Simulation summary

Formula & Symmetry & Functional & Remark & Result \\
\hline
Fe2C2N3H3F5 & C2/c & DFT (r2SCAN) & - & elastic constant (C46) 4.9 GPa \\
ZnPd2Ca2 & Immm & DFT (r2SCAN) & - & elastic constant (C11) 121 GPa; elastic constant (C12) 66.4 GPa; elastic constant (C13) 41.7 GPa; elastic constant (C22) 126 GPa; elastic constant (C23) 34.6 GPa; elastic constant (C33) 98.0 GPa \\
Co2La2Si & R-3m & r2SCAN+rVV10 & elastically unstable & elastic constant (C11) 104 GPa; elastic constant (C12) 47.9 GPa; elastic constant (C13) 13.2 GPa; elastic constant (C33) 56.4 GPa; elastic constant (C44) -3.9 GPa; elastic constant (C14) 6.8 GPa \\
C7H9AgF4O4S2 & P-1 & r2SCAN+rVV10 & - & elastic constant (C11) 24.4 GPa; elastic constant (C12) 11.6 GPa; elastic constant (C13) 15.6 GPa; elastic constant (C22) 22.7 GPa; elastic constant (C23) 11.9 GPa; elastic constant (C33) 32.7 GPa \\
NaC2O3N2H3 & P2_1/m & DFT (r2SCAN) & - & elastic constant (C11) 58.6 GPa; elastic constant (C12) 9.5 GPa; elastic constant (C13) 36.1 GPa; elastic constant (C22) 31.6 GPa; elastic constant (C23) 12.4 GPa; elastic constant (C33) 155 GPa \\
OsEu2H6 & Fm-3m & DFT (r2SCAN) & - & elastic constant (C11) 110 GPa; elastic constant (C12) 31.9 GPa; elastic constant (C44) 28.6 GPa \\
ScBaTe2F & P4/mmm & r2SCAN+rVV10 & - & elastic constant (C11) 112 GPa; elastic constant (C12) 30.8 GPa; elastic constant (C13) 20.8 GPa; elastic constant (C33) 135 GPa; elastic constant (C44) 27.8 GPa; elastic constant (C66) 27.3 GPa \\
InCr2Te4 & Fd-3m & r2SCAN+rVV10 & - & elastic constant (C11) 64.1 GPa; elastic constant (C12) 47.2 GPa; elastic constant (C44) 26.0 GPa \\
NbFeIrPt & I-4m2 & DFT (r2SCAN) & - & elastic constant (C11) 333 GPa; elastic constant (C12) 220 GPa; elastic constant (C13) 188 GPa; elastic constant (C33) 423 GPa; elastic constant (C44) 142 GPa; elastic constant (C66) 190 GPa \\
Cd4MgTe5 & R3m & r2SCAN+rVV10 & - & elastic constant (C11) 63.6 GPa; elastic constant (C12) 32.6 GPa; elastic constant (C13) 28.6 GPa; elastic constant (C33) 66.8 GPa; elastic constant (C44) 11.7 GPa; elastic constant (C14) -5.3 GPa \\
CrBiO4Cl & C2/m & DFT (r2SCAN) & elastically unstable & elastic constant (C44) 5.8 GPa; elastic constant (C55) 27.0 GPa; elastic constant (C66) 0.8 GPa; elastic constant (C15) 7.1 GPa; elastic constant (C25) -2.9 GPa; elastic constant (C35) 6.4 GPa \\
FeVP2O8F2 & P-1 & r2SCAN+U & - & elastic constant (C45) 29.1 GPa; elastic constant (C46) 25.3 GPa; elastic constant (C56) 17.4 GPa \\